Calculated properties

AgMn3O6 in P2/m, No. 10 by the learned potential PET-OMATPES, at its own relaxed structure and not DFT's -> MLIP-optimized volume 12.04 A^3/atom, formation energy (MLIP relaxation, no DFT) -1.746 eV per atom, MLIP E_hull (MLIP-relaxed structure) 55 meV/atom
Cs2NaCuH6 in I4/mmm by AFQMC on cohesion (against r²SCAN) -> auxiliary-field quantum Monte Carlo correction to the cohesive energy -0.05 eV per atom
Li3ScO2(N3)2 in C2/m, No. 12 by r²SCAN -> total magnetic moment per atom 0.00 μ_B/atom
Rb2IBr in R-3m, No. 166 by HSE06 -> calculated energy band gap 4.88 eV
UAsP in P4/nmm, No. 129 by r²SCAN -> −ΔE_rxn with H2O(s) 0.98 eV per molecule
Sr4FeOS4 in R-3m, No. 166 by r²SCAN -> largest atomic magnetic moment 2.84 μB, μ_0M 0.00 T, energy gain of the FM state over the most stable alternative spin configuration -6 meV per magnetic atom
TiVB4 in R-3m, No. 166 by r²SCAN -> modulus of rigidity 256 GPa, Young's modulus E 581 GPa
CuS2 in Pnma, No. 62, no spin by r²SCAN -> ρ 3.73 g cm⁻³, cohesive energy 3.37 eV per atom, Fermi-level density of states 0.42 per eV per atom [observed: CuS2 (pyrite type, Pa-3): density = 4.24 g/cm³]
ScWRe in Imma, No. 74 by r²SCAN -> average volume per atom 17.7 A^3/atom
Li3CuMg2Se4 in I-42m, No. 121 by HSE06 -> enthalpy of formation -1.18 eV per atom
RbNa2P in Pmmn, No. 59 by r²SCAN+rVV10 -> ρ 2.30 g cm⁻³, energy relative to competing phases 13 meV/atom, cohesive energy 2.07 eV per atom
gamma-TiFeH2 in Cmmm, No. 65 by PBE -> K_0 166 GPa
Cu2ScAlS4 in I-4 by r²SCAN -> total magnetic moment per atom 0.00 μ_B/atom
SrScF5 in C2/c, No. 15 by DD-r²SCANH with spin-orbit coupling -> calculated energy band gap 12.78 eV
Cs3CoSe3 in P-1, No. 2 by r²SCAN+rVV10 -> average volume per atom 35.9 A^3/atom
Mn6RuOs in R-3m, No. 166 by r²SCAN -> K_0 138 GPa